Computed values

Calculations on the band of the N-H stretch of hydrogen-bonded NH2 bonded to Hf and Si (the higher in wavenumber of 2 such; one mode per cell) at the reacting site before the step N-HfCl2(NH2)* + NH3 → N-HfCl(NH2)2* + HCl (earlier: HfCl4 binds at N-H and loses Cl as HCl, then NH3 replaces the grafted group's Cl with NH2, releasing HCl) on β-Si3N4(0001) with 6.0 NH2 and 6.0 NH per nm² (1.5 nm² cell) with DFT-PBEsol (remark: not checked against measurements) yield an absolute IR intensity A per cell (E-field perpendicular to the surface) of 40 km/mol.
Calculations on an F atom (in BF2; bonded to B; one of 2 alike) of reacted BF3 (split into BF2 (on Ge) and F (on Si)) on (100)-oriented Si0.5Ge0.5 with a bare surface (tilted dimers, p(2×2) superstructure) (adsorbed at an areal density of 0.82/nm²) with HSE06 ΔSCF on r2SCAN+rVV10 geometries (remark: its lab check passed, but had no case like this; one random arrangement of the alloy; other products may be lower) yield an EB(F 1s) (adsorbate-free surface E_vac = 0, calibrated to one experimental line) of 692.08 eV.
With ωB97M-V/SMD//B3LYP-D4, we obtain for the first intermediate in the aqueous oxidation of the Ge-Si bond of Ge(OH)3-SiH3 (a cluster model of SiGe) by H2O2 with NH3 (3 further explicit waters, etchant at 1 mol/L, its parts already together, multistep oxidation; at this point: with the bond whole) a Wiberg bond index of the Ge–Si bond to the leaving group of 0.43, a central Ge atomic charge (IAO) of 1.05 e and an IAO atomic charge on the departing Si atom of 0.82 e.
Calculations on a barium substitutional on tantalum in Aurivillius-phase SrBi2Ta2O9 (Cmc21, no. 36) with DD-RSH-CAM yield a transition level (+1/−1) above Ev of 1.64 eV, a transition level (+1/−1) below Ec of 2.79 eV, a transition level (−1/−3) above Ev of 2.28 eV and a transition level (−1/−3) below Ec of 2.16 eV.
Calculations on missing N atom near the interface of an Al2SiO5 film on GaN(0001) (4.1 Å inside GaN from its Ga-polar (0001) interface with Al2SiO5 (interface 1), bonded to 4 Ga) with DFT-HSE06 (remark: one site in one model; this method missed its lab check) yield a defect level above the GaN VBM for a change of charge from 0 to -1 with atoms frozen in the initial-state geometry of 3.79 eV, a reorganisation energy released in charge state -1 after vertical charge transition from 0 of 0.73 eV, a defect level above the GaN VBM for a change of charge from -1 to 0 with atoms frozen in the initial-state geometry of 2.27 eV, a reorganisation energy released in charge state 0 after vertical charge transition from -1 of 0.79 eV and a mass-weighted distortion ΔQ (0/-1) of 3.2 amu^½ Å.
Calculations on atomic boron incorporated interstitially just below the (100)-oriented Rh surface (1.7 boron atoms per nm², in the most stable of the sites lying up to 2.15 Å under the surface) with rev-vdW-DF2 yield a maximal displacement magnitude among host atoms of 0.32 angstrom and a strain energy in the host matrix of 0.95 eV.
Calculations on O interstitial near the amorphous Al2O3/amorphous InGa3Zn2O8 interface (d = 0.8 Å into a-InGa3Zn2O8 (interface 1), coordination 1 O + 1 Zn for charge +1 and 1 Al + 1 Ga + 1 Zn for charge -2) with DFT-HSE06 (remark: one site in one model) yield an integrated spin density in charge state 0 of 0.00 Bohr magnetons, a shortest bond length of the O atom, to O, charge state 0 of 1.435 angstrom and an IAO atomic charge of O for the defect in charge state 0 of -0.51 e.
Calculations on the reaction O-H* + Ta(NMe2)5 → O-Ta(NMe2)4* + HNMe2 (first ligand exchange) on monoclinic HfO2(-111) with a hydroxylated surface: terminal OH 2.3 nm⁻², bridging OH 2.3 nm⁻², H2O 2.3 nm⁻² (1.31 nm² simulation cell) with r2SCAN+rVV10 yield a d(H–N) at the TS (bond formed) of 1.52 angstrom, a d(Ta–O) at the TS (bond formed) of 2.29 angstrom, a d(O–H) at the TS (bond cleaved) of 1.08 angstrom, a d(Ta–N) at the TS (bond cleaved) of 2.18 angstrom and a lower bound on the imaginary vibrational wavenumber of the transition state of 102 1/cm.
Calculations on a copper substitutional on germanium in rutile GeO2 (charge +1, spin 2, about C2v symmetry, nucleus: Cu with 6 O at 1.90 to 1.98 Å, part of the defect and with the most spin) with DD-PBE0 on HSE06 geometries (remark: transition-metal guests' couplings missed their lab check; much of the isotropic part may be the PAW potential's error; the orbital term is left out, and may be large) yield a Fermi contact contribution to the ⁶³Cu hyperfine coupling of -160 MHz.
Calculations on a niobium substitutional on antimony in monoclinic BiSbTe3 (P2/m, no. 10) (alloy with ordered site occupancies) with r2SCAN+rVV10 with HSE06 band edges (remark: a charge may not be stable; a further charge may be stable; this method missed its lab check) yield a highest stable charge state of 2 e and a q_min (lowest stable charge state) of -1 e.
With rev-vdW-DF2, we obtain for the band of the antisymmetric Ru-O stretch of O bonded to three Ru and Si (one mode per cell) at the reacting site after the step SiMe3(NMe2) → SiMe3* + NMe2* on Ru(0001), with a quarter layer of O in hcp hollows (2×2) (1.0 nm² cell) (remark: such values missed their lab check in r2SCAN+rVV10; the product may have lower forms) a harmonic frequency of 319 1/cm.
Calculations on the titanium–vacancy complex (Ti_Hf–Va_Si) in tetragonal HfSiO4 (I41/amd, no. 141) (charge -1, spin 1/2, about C2v symmetry, nucleus: Si with 4 O at 1.62 to 1.64 Å, 3.36 Å from the atom with the most spin, mean of 2 alike) with DD-PBE0 on HSE06 geometries yield a net spin within the atom's Voronoi cell of 0.000 electrons.
With r2SCAN+rVV10, we obtain for a surface Pt atom (bonded to 9 Pt, and to Si of the adsorbate; 0.2 Å above the adsorbate-free surface's top heavy atom; one of 2 alike) beside the adsorbed product of the step SiMe3* → SiMe2* + Me* (earlier: SiMe3(NMe2) dissociates at its bond to NMe2) on bare Pt(111) surface (adsorbed at an areal density of 0.94/nm²) (remark: the program warned about the relaxation's electronic state; the product may have lower forms) a smallest bond length d(Pt–Pt) of 2.77 angstrom, a maximum Pt–Pt bond length of 2.94 angstrom and a Pt(surface)-Si(adsorbate) bond distance of 2.32 angstrom.
With r2SCAN on r2SCAN+rVV10 geometries, we obtain for a surface Cu atom (bonded to H and 8 Cu; level with the adsorbate-free surface's top heavy atom; one of 3 alike) beside reacted GeH4 (split into GeH3 (on Cu) and H (on Cu)) on bare Cu(100) surface (adsorbed at an areal density of 0.99/nm²) (remark: other products may be lower) a net Bader charge of the copper atom in the ground state of 0.05 e and a Cu Bader charge (core-hole state, incl. hole charge) of 0.52 e.
With rev-vdW-DF2//r2SCAN+rVV10, we obtain for the reaction AlCl3(NMe3)2* + 3 H* (on O) → Al vacancy holding 3 H + AlCl3(NMe3)2(g) at a top Al atom (originally bonded to 3 O) on clean α-Al2O3(0001) (in-plane supercell area: 1.37 nm2) (remark: not checked against measurements; a state may be metastable) an E_des of the etch product of 1.65 eV.
Calculations on Ga on Mg's site next to a vacancy of Mg in MgO (Fm-3m) (charge +1, spin 1, about C2v symmetry, nucleus: O with 6 Mg at 2.08 to 2.14 Å, 2.95 Å from the atom with the most spin, mean of 4 alike) with DFT-HSE06 yield a ¹⁷O isotropic hyperfine coupling constant of -0.98 MHz, a ¹⁷O anisotropic HFCC A_aniso (A∥ = A_iso + 2A_aniso) of -2.36 MHz, an oxygen-17 quadrupole coupling constant (QCC) of -0.65 MHz, an EFG asymmetry parameter η of 0.63, a net spin within the atom's Voronoi cell of 0.025 electrons and an integrated p spin density inside the atomic PAW sphere of 0.023 electrons.
With r2SCAN+rVV10, we obtain for F/HfN(100) with 9.8 F atoms nm⁻² adsorbed on the originally clean surface (in-plane supercell area: 0.81 nm2) (remark: a rebuilt layer, which a real surface needn't reach; r2SCAN+rVV10's magnetism here may be an artefact) an initial mean Bader charge of surface Hf later bonded to 1 added F of 2.04 e, a mean net atomic charge (Bader) after modification, surface Hf with 1 added F neighbours of 2.42 e, a mean Hf–N back-bond length before modification, for back bonds that stay intact, surface Hf bonded to 1 of the added F of 2.238 angstrom and a mean bond distance from surface Hf carrying 1 added F to its back-bonded N neighbors, intact bonds, after modification of 2.258 angstrom.
Calculations on a vacuum-separated HfO2 (-111) slab containing 6 cation layers and constructed from the monoclinic structure (space group P21/c) (with 2 H2O taken up on each face, doped with 1 Al for Hf and 1 interstitial H per 44 Å² cell, dopants in the middle layers) with LDA on r2SCAN+rVV10 geometries (remark: not checked against measurements) yield a dissolution energy of aluminium from α-alumina and H2O, with monoclinic HfO2 as by-product of 0.924 eV per Al.
With DFT-HSE06, we obtain for polar orthorhombic (Pca21) Hf0.75Zr0.25O2 with Ti on 3.12% of the cation sites (stress-free, one quasi-random Hf23Zr8TiO64 cell, single domain, axis 1 the long one and 3 along the polarization as counted from fluorite) (remark: not checked against measurements) a C11 of 334 GPa, a C22 of 407 GPa, a C33 of 400 GPa, a C23 of 123 GPa, a C13 of 85 GPa and a C12 of 122 GPa.
Calculations on a Ga atom (bonded to 4 O; 2.55 Å from the defect) at interstitial H (charge -1; as a hydroxyl; nearest metals Ga at 2.5 Å, Ga at 2.5 Å, Ga at 2.7 Å, Ga at 2.9 Å and Zn at 2.9 Å) in a-In–Ga–Zn–O with cation ratio In:Ga:Zn = 1:4:1 with DFT-r2SCAN (remark: not checked against measurements; a learned potential made the glass; metals trap two of the electrons, and in HSE06 such forms are almost never as stable as charge +1; includes a lasting rearrangement of the glass; without the cell's charged background, about 0.2 eV higher per unit of positive charge; with the core hole its sign may differ) yield an initial-state Ga 1s core-level shift (CLS) from the mean Ga binding energy in the defect-free film of 0.10 eV and a change in the atom's initial-state Ga 1s binding energy on introducing the defect of -0.22 eV.
Calculations on the nearest metal to an H on metal at an O vacancy holding one H (charge +1) in amorphous In-Ga-Zn oxide (In:Ga:Zn = 2:1:1) with r2SCAN ΔSCF (remark: not checked against measurements; a learned potential made the glass; without the cell's charged background, about 0.2 eV higher per unit of positive charge) yield a ΔEB(Ga 2p) relative to the Ga average in the defect-free film (mean of 8 sites where the atom is Ga) of 0.25 eV, a ΔEB(Ga 2p) relative to the Ga average in the defect-free film (minimum of 8 Ga sites) of -0.08 eV and a Ga 2p core-level shift (CLS) from the mean Ga 2p BE of the defect-free film, maximum across the 8 sites that are Ga of 0.60 eV.
With HSE06 on r2SCAN geometries, we obtain for a Zn atom (bonded to 4 O; 2.19 Å from the defect) at an O vacancy (charge +2; the missing O was bonded to 4 Zn; nearest metals Zn at 1.9 Å, Zn at 2.0 Å, Zn at 2.2 Å, Zn at 2.5 Å and Zn at 3.4 Å) in a-In–Ga–Zn–O with cation ratio In:Ga:Zn = 1:1:4 (remark: such values missed their lab check; a learned potential made the glass; includes a lasting rearrangement of the glass) a nuclear quadrupole coupling constant C_Q of ⁶⁷Zn of 31.4 MHz.
With LAK on r2SCAN geometries, we obtain for a Zn atom (bonded to 4 O; 3.43 Å from the defect) at interstitial H (charge -1; as H on metal; nearest metals Zn at 1.7 Å, In at 1.9 Å, Zn at 2.9 Å, Zn at 3.3 Å and Zn at 3.4 Å) in amorphous ternary oxide containing indium and zinc in a mole ratio of 1 to 1 (remark: such values missed their lab check; a learned potential made the glass; usually not the lowest form at this charge; includes a lasting rearrangement of the glass) a nuclear quadrupole coupling constant C_Q of ⁶⁷Zn of -26.9 MHz.
With rev-vdW-DF2, we obtain for an adlayer of CuCp on Al/Cu-terminated θ-CuAl2(101) (periodic surface cell of 1.41 square nanometres) a work function at a coverage of 4.3 per nm² of 4.60 eV and an average Bader charge per adsorbate at a coverage of 4.3 nm⁻² of -1.03 e.
With r2SCAN+rVV10, we obtain for single V atom on unsupported 1H-phase MoSe2 monolayer with a Mo vacancy and three of the Se atoms bonded to it also missing, cut from the upper face (initial adsorption site, atom arriving from below) a QB(V) of 1.08 e, a m_Hirshfeld(V) of 1.03 Bohr magnetons, a net spin moment of 1 Bohr magnetons, a nearest-neighbour V–Se distance of 2.43 angstrom and a nearest-neighbour V–Mo distance of 2.65 angstrom.
Calculations on a bilayer of boron phosphide on MoSSe (Se-Mo-S from the bottom) midway between AbA Bc and AbA Ca stacking (sites lettered from the bottom, anions in capitals, strained to a common lattice) with rev-vdW-DF2 (remark: not checked against measurements) yield an electrostatic potential of the top vacuum region relative to the bottom one of -515.1 mV.
With rev-vdW-DF2, we obtain for Al(CH3)2BrCl adsorbed on the ZrAl3(110) surface, D0₂₃ structure, Al-terminated a sum of net atomic Bader charges over the adsorbate of -0.91 e, a Δφ on adsorption at 1.47 nm² per adsorbate of 0.16 eV and a largest harmonic frequency of the adsorbed species of 3016 1/cm.
Calculations on an interstitial La in organosilicate glass (SiCOH) with a methyl-to-Si ratio of 1 (net charge +1, mean of the cells) with HSE06 on r2SCAN geometries (remark: not checked against measurements; the glass is a bond-switching model; a saddle is unconfirmed; a lower path may be missing; charge or spin leaves the guest in some cells) yield a migration barrier over 10 Å from the lowest-energy site of 3.43 eV.
With HSE06 on r2SCAN geometries, we obtain for an O atom (neighbours Ga at 1.83 Å (which has 4 O), Ga at 1.87 Å (4 O), Ga at 2.18 Å (6 O); 2.01 Å from the defect) at an O vacancy (charge +2; the missing O was bonded to 2 Ga and 1 Zn; nearest metals Zn at 1.6 Å, Ga at 2.2 Å, Ga at 2.6 Å, Zn at 3.2 Å and Ga at 3.3 Å) in amorphous ternary oxide containing gallium and zinc in a mole ratio of 1 to 1 (remark: such values missed their lab check; a learned potential made the glass; includes a lasting rearrangement of the glass) a ¹⁷O C_Q of 5.05 MHz and an EFG asymmetry parameter η of 0.76.
Calculations on initially bare cubic TaN(100), after replacing 10.4 N per nm² by 2 O each (in-plane supercell area: 0.77 nm2) with RPBE//r2SCAN+rVV10 (remark: a rebuilt layer, which a real surface needn't reach; r2SCAN+rVV10's magnetism here may be an artefact; the slab may be too thin; the starting surface has a lower form) yield a Φ of 5.11 eV and a modification-induced work function change, ΔΦ of 2.16 eV.
Calculations on an ordered monolayer of the thiol C6H6S (R-SH → RS* + H*, R = phenyl, H* on a surface anion) on bare (110) surface of RuO2 with rev-vdW-DF2 (remark: this kind of calculation missed its lab check; r2SCAN+rVV10's magnetism here may be an artefact; at one density or more, without spin, though the layer may be magnetic) yield a SAM packing density with the lowest energy per adsorbate (2.55 vs 3.4 vs 5.1) of 2.55 molecules/nm².
With r2SCAN ΔSCF on r2SCAN+rVV10 geometries, we obtain for an F atom (in ClF; bonded to Cl) of reacted ClF3 (split into ClF (on O) and 2 × F (on Zr)) on monoclinic ZrO2(-111) hydroxylated to 4.5 bridged OH groups/nm² (adsorbed at an areal density of 0.75/nm²) (remark: not checked against measurements; other products may be lower) a F 1s core-level shift vs. the mean of the 3 F atoms bonded to Cl in gas-phase ClF3 of -5.10 eV, an initial-state part of the F 1s BE shift, referenced to F bonded to Cl in gaseous ClF3, mean over 3 such atoms of -3.03 eV and a final-state (screening) contribution to the F 1s binding-energy shift relative to F bonded to Cl in gaseous ClF3, averaged over 3 such atoms of -2.07 eV.